Pt2Fe5Pd (I4/mmm) / PBEsol+DMFT / maximum dynamically screened moment of a d shell in the paramagnetic state: 2.582 μB / maximum instantaneous local moment of a d shell: 2.811 μB
monoclinic PtMnTe₄ (platinum manganese telluride) (P2/m) / PBEsol+DMFT (remark: not the ground state) / maximum dynamically screened moment of a d shell in the paramagnetic state: 3.996 μB / maximum instantaneous local moment of a d shell: 4.133 μB
CoPt8 (I4/mmm), +0.75% biaxial strain in the (001) plane / PBEsol+DMFT / maximum dynamically screened moment of a d shell in the paramagnetic state: 1.811 μB / maximum instantaneous local moment of a d shell: 2.013 μB
orthorhombic Cu₂MnZrO₄ (copper manganese zirconium oxide) (Amm2) / PBEsol+DMFT / maximum dynamically screened moment of a d shell in the paramagnetic state: 4.754 μB / maximum instantaneous local moment of a d shell: 4.781 μB
tetragonal Hf-Co-Ag compound HfCo₂Ag (P4/mmm), on the lattice of HfCo2Cu / PBEsol+DMFT / maximum dynamically screened moment of a d shell in the paramagnetic state: 0.316 μB / maximum instantaneous local moment of a d shell: 1.396 μB / quasiparticle mass enhancement factor m*/m_b: 1.599
tetragonal LuCoPO (P4/nmm), +1.5% biaxial strain in the (001) plane, other dimensions held / PBEsol+DMFT / maximum dynamically screened moment of a d shell in the paramagnetic state: 0.280 μB / maximum instantaneous local moment of a d shell: 1.405 μB / quasiparticle mass enhancement factor m*/m_b: 1.504
orthorhombic Ta₃MoAsP₃ (Amm2) / PBEsol+DMFT / maximum dynamically screened moment of a d shell in the paramagnetic state: 0.096 μB / maximum instantaneous local moment of a d shell: 1.744 μB / quasiparticle mass enhancement factor m*/m_b: 1.039
tetragonal Ta-W-Mo compound TaW₂Mo₂ (I4/mmm) / PBEsol+DMFT / maximum dynamically screened moment of a d shell in the paramagnetic state: 0.027 μB / maximum instantaneous local moment of a d shell: 1.734 μB / quasiparticle mass enhancement factor m*/m_b: 1.034
wolframite-type NiMoO4 (P2/c), +1% biaxial strain in the (010) plane / PBEsol+DMFT (remark: not the ground state) / maximum dynamically screened moment of a d shell in the paramagnetic state: 1.838 μB / maximum instantaneous local moment of a d shell: 1.888 μB
HfMnRuRh (F-43m) / PBEsol+DMFT / maximum dynamically screened moment of a d shell in the paramagnetic state: 3.874 μB / maximum instantaneous local moment of a d shell: 3.990 μB
hexagonal LaNiAs (lanthanum nickel arsenide) (P6₃/mmc) / PBEsol+DMFT / maximum dynamically screened moment of a d shell in the paramagnetic state: 0.045 μB / maximum instantaneous local moment of a d shell: 0.988 μB / quasiparticle mass enhancement factor m*/m_b: 1.146
Mn6GaSn2Si3 (Cmmm), at 8 GPa / PBEsol+DMFT / maximum dynamically screened moment of a d shell in the paramagnetic state: 1.031 μB / maximum instantaneous local moment of a d shell: 2.145 μB / quasiparticle mass enhancement factor m*/m_b: 1.968
MnAl (Pm-3m) / PBEsol+DMFT / maximum dynamically screened moment of a d shell in the paramagnetic state: 2.449 μB / maximum instantaneous local moment of a d shell: 2.892 μB
orthorhombic Al-Ni compound Al₃Ni₂ (Immm), -1% biaxial strain in the (100) plane / PBEsol+DMFT / maximum dynamically screened moment of a d shell in the paramagnetic state: 0.046 μB / maximum instantaneous local moment of a d shell: 0.942 μB / quasiparticle mass enhancement factor m*/m_b: 1.141
monoclinic Na₂TiCrS₄ (sodium titanium chromium sulfide) (P2/m) / PBEsol+DMFT / maximum dynamically screened moment of a d shell in the paramagnetic state: 3.270 μB / maximum instantaneous local moment of a d shell: 3.474 μB
MoGe2C3 (P3m1), on the lattice of MoSi2C3 / PBEsol+DMFT / maximum dynamically screened moment of a d shell in the paramagnetic state: 0.131 μB / maximum instantaneous local moment of a d shell: 1.739 μB / quasiparticle mass enhancement factor m*/m_b: 1.117
Mg2TiAl (F222) / PBEsol+DMFT / maximum dynamically screened moment of a d shell in the paramagnetic state: 1.093 μB / maximum instantaneous local moment of a d shell: 2.033 μB / quasiparticle mass enhancement factor m*/m_b: 1.785
monoclinic Co-Pt-Cu compound CoPtCu₁₀ (C2/m) / PBEsol+DMFT / maximum dynamically screened moment of a d shell in the paramagnetic state: 1.486 μB / maximum instantaneous local moment of a d shell: 1.770 μB / quasiparticle mass enhancement factor m*/m_b: 4.023
triclinic Mo-W compound Mo₄W (P1̄) / PBEsol+DMFT / maximum dynamically screened moment of a d shell in the paramagnetic state: 0.066 μB / maximum instantaneous local moment of a d shell: 1.740 μB / quasiparticle mass enhancement factor m*/m_b: 1.081
BaVNiP2 (I-4m2), +1.6% biaxial strain in the (110) plane / PBEsol+DMFT / maximum dynamically screened moment of a d shell in the paramagnetic state: 0.780 μB / maximum instantaneous local moment of a d shell: 1.999 μB / quasiparticle mass enhancement factor m*/m_b: 1.719
orthorhombic Nb-Pt compound NbPt₂ (Immm) / PBEsol+DMFT / maximum dynamically screened moment of a d shell in the paramagnetic state: 0.074 μB / maximum instantaneous local moment of a d shell: 1.717 μB / quasiparticle mass enhancement factor m*/m_b: 1.057
tetragonal VO (vanadium oxide) (P4/nmm), +1.5% shear strain between [100] and [001] / PBEsol+DMFT / maximum dynamically screened moment of a d shell in the paramagnetic state: 0.498 μB / maximum instantaneous local moment of a d shell: 1.786 μB / quasiparticle mass enhancement factor m*/m_b: 1.747
tetragonal Ni-Au-Ga compound Ni₂AuGa (P4/mmm) / PBEsol+DMFT / maximum dynamically screened moment of a d shell in the paramagnetic state: 0.087 μB / maximum instantaneous local moment of a d shell: 0.988 μB / quasiparticle mass enhancement factor m*/m_b: 1.481
trigonal SnVAsO₆ (P312) / PBEsol+DMFT (remark: not the ground state) / maximum dynamically screened moment of a d shell in the paramagnetic state: 1.921 μB / maximum instantaneous local moment of a d shell: 2.140 μB
tetragonal Sc-Zr-Ti-Ag compound Sc₂ZrTiAg₈ (I4/mmm) / PBEsol+DMFT / maximum dynamically screened moment of a d shell in the paramagnetic state: 0.912 μB / maximum instantaneous local moment of a d shell: 1.827 μB / quasiparticle mass enhancement factor m*/m_b: 1.720
orthorhombic TiNb₂Si₆ (titanium niobium silicide) (C222) / PBEsol+DMFT / maximum dynamically screened moment of a d shell in the paramagnetic state: 0.054 μB / maximum instantaneous local moment of a d shell: 1.713 μB / quasiparticle mass enhancement factor m*/m_b: 1.074
LaMo2Si2C (P4/mmm) / PBEsol+DMFT / maximum dynamically screened moment of a d shell in the paramagnetic state: 0.126 μB / maximum instantaneous local moment of a d shell: 1.724 μB / quasiparticle mass enhancement factor m*/m_b: 1.102
monoclinic Ti₂MoTe₆ (titanium molybdenum telluride) (C2/m) / PBEsol+DMFT / maximum dynamically screened moment of a d shell in the paramagnetic state: 0.684 μB / maximum instantaneous local moment of a d shell: 1.939 μB / quasiparticle mass enhancement factor m*/m_b: 1.343
cubic Ti-Nb compound TiNb (Pm3̄m) / PBEsol+DMFT / maximum dynamically screened moment of a d shell in the paramagnetic state: 0.296 μB / maximum instantaneous local moment of a d shell: 1.792 μB / quasiparticle mass enhancement factor m*/m_b: 1.208
Ti2Ni2GeSi (P4mm) / PBEsol+DMFT / maximum dynamically screened moment of a d shell in the paramagnetic state: 0.099 μB / maximum instantaneous local moment of a d shell: 1.619 μB / quasiparticle mass enhancement factor m*/m_b: 1.293
orthorhombic Nb-W-Mo compound NbWMo₄ (Cmmm) / PBEsol+DMFT / maximum dynamically screened moment of a d shell in the paramagnetic state: 0.062 μB / maximum instantaneous local moment of a d shell: 1.742 μB / quasiparticle mass enhancement factor m*/m_b: 1.075
K2NiF4-type Sr₂VO₄, +2.4% biaxial strain in the (100) plane, other dimensions held / PBEsol+DMFT / maximum dynamically screened moment of a d shell in the paramagnetic state: 0.735 μB / maximum instantaneous local moment of a d shell: 1.581 μB / quasiparticle mass enhancement factor m*/m_b: 2.244